DFT-PBEsol gives a neutral V_{Al} center (site 3 of 4) in Al7Cu (C2/m, monoclinic) (24-atom cell, Al-rich) a ΔEf of 0.85 eV.